According to r2SCAN-D4//ωB97X-D3(BJ), the electron-impact fragmentation of Ru(CO)(PH3) gas into the anion Ru(CO)⁻ and the cation PH3⁺ (remark: not checked against measurements; a ground state's spin is unsure) has a reaction threshold energy from thermochemistry at 0 K of 9.84 eV.
At the CCSD(T)//ωB97X-D3(BJ) level, AlCl2(OH2) → AlCl2 + H2O (gas phase) (remark: not checked against measurements) shows a bond dissociation energy at 0 K of 0.82 eV.
At the HSE06 on r2SCAN geometries level, an O atom (bonded to 3 In; 3.61 Å from the defect) at interstitial H (charge -1; as a hydroxyl; nearest metals Zn at 2.4 Å, In at 2.7 Å, Zn at 2.8 Å, In at 2.9 Å and In at 2.9 Å) in amorphous InGaZnO4 of low density (5.24 g/cm³) (remark: such values missed their lab check; a learned potential made the glass; it may ionize in a larger cell; metals trap two of the electrons, and in HSE06 such forms are almost never as stable as charge +1) shows a NQCC C_Q for ¹⁷O of 6.63 MHz.
According to LC-ωPBE-D3(BJ)/SMD//B3LYP-D4, Si–Si bond rupture in aqueous medium with HF2⁻ as the etching species (silicon represented by the cluster Si(SiH3)(OH)F–SiH3) (associative pathway, 3 additional explicit waters, etchant concentration 1 mol/L) (remark: this method missed its lab check) has a reactant-complex free energy at 25 °C, referenced to the free reactants of 21.0 kJ/mol, a Gibbs free energy difference ΔG at 25 °C of transition state 1 (Si-F formation accompanied by H transfer) with respect to the sum of the isolated reactants of 28.9 kJ/mol, a Gibbs free energy at 25 °C of adduct intermediate Int1 referenced to the infinitely separated reactants of 13.2 kJ/mol, a ΔG_TS2 (Si-Si breaking, T = 25 °C, relative to the free reactants) of 74.9 kJ/mol, a ΔG of the second intermediate vs. separated reactants (bond broken, new group bound to the center, 25 °C) of 64.9 kJ/mol and a G(TS3, 2 H transfers) − ΣG(isolated reactants) at 25 °C of 63.7 kJ/mol.
At the r2SCAN+rVV10 level, the etch step CH3Cl(g) → CH3 (on 1 O) + Cl (on 1 Zr) (CH3Cl breaking its C-Cl bond) on bare monoclinic ZrO2(-111) (1.33 nm² cell) (remark: not checked against measurements) shows an adsorption energy of the unreacted molecule (negative = exothermic) of -0.78 eV and a reaction energy relative to the separated reactants of -1.49 eV.
At the r2SCAN level, the Cu_Al + B_i defect complex in Al (Fm-3m) (108-site cell, d_pair = 4.41 Å, 1 host neighbor in common, CN(B–Al) = 6) (remark: not checked against measurements; may not be converged with the k-mesh) shows a binding energy (positive for attraction) of 0.018 eV.
According to scalar-relativistic MP2, an isolated neutral O–Co atom pair (CM-frame energies, classical scattering off the repulsive wall of the lowest electronic state found) (remark: not checked against measurements) has a diffusion cross-section Q⁽¹⁾ at E = 100 eV of 1.96 Å², a diffusion cross-section Q⁽¹⁾ at E = 300 eV of 1.15 Å², a diffusion cross-section Q⁽¹⁾ at E = 1000 eV of 0.588 Å² and a diffusion cross-section Q⁽¹⁾ at E = 3000 eV of 0.258 Å².
At the rev-vdW-DF2 on r2SCAN+rVV10 geometries level, one Mn atom on defect-free freestanding single-layer 1T-PtSe2 (remark: not checked against measurements; may not be converged; assumes that the spin changes freely) shows an out-of-plane migration barrier through the layer, starting at the deepest site of 1.26 eV.
At the r2SCAN+rVV10 level, HfCp(NMe2)3 adsorbed on bare cubic TaN(100), distorted (molecular adsorption, coverage 0.65 nm⁻²) (remark: the thin slab distorts; the surface is metastable, as it has a lower form; a bond of the surface opens) shows a minimum N-Ta distance between adsorbate N and surface Ta of 2.21 Å, a minimum Hf-N distance between adsorbate Hf and surface N of 2.06 Å, a maximum change in Hf–N bond length upon adsorption of 0.360 Å, a maximum change in Hf–C bond length upon adsorption of 0.148 Å and a maximum change in C–N bond length upon adsorption of 0.024 Å.
At the optB88-vdW//rev-vdW-DF2 level, TiCp(NH)Cl3 adsorbed on N/Ti-terminated TiN(100) (remark: the same calculation in rev-vdW-DF2 missed its lab check) shows a formation energy E_f with respect to solid titanium and gaseous CH4, HCl, NH3 and H2 of -2.45 eV.
According to harmonic transition-state theory on r2SCAN+rVV10//rev-vdW-DF2, Si2H6* → 2 SiH3* on O-precovered Mo(110) (10.7 O/nm²) (simulation cell of 1.12 nm² in the surface plane) (remark: the same calculation in rev-vdW-DF2 missed its lab check on clean surfaces' barriers; the layer rearranges into a higher form than its reference, and a lower one may exist; an adsorbate has partly split; an adsorbed state may be short-lived; it may split as it lands; the layer has a lower arrangement that the search missed) has a base-10 logarithm of the forward reaction rate constant in s⁻¹ at 200 °C of 6.2, a base-10 logarithm of the forward reaction rate constant in s⁻¹ at 300 °C of 7.4 and a base-10 logarithm of the forward reaction rate constant in s⁻¹ at 400 °C of 8.2.
At the HSE06-D3(BJ)//r2SCAN+rVV10 with a CCSD(T) cluster correction level, the etch step (*O)2SiF2 + COF2(g) → (*O)SiF3 + *OCOF (COF2 breaking the Si-O back bond; once the site has reacted with 1 HF) on α-cristobalite SiO2(101) with a surface fluorine density of 4.9 nm⁻² (periodic slab with a lateral area of 1.63 nm²) (remark: not checked against measurements) shows an adsorption energy of the pre-reaction complex (negative if exothermic) of -0.22 eV and a product energy relative to the separated reactants of -0.10 eV.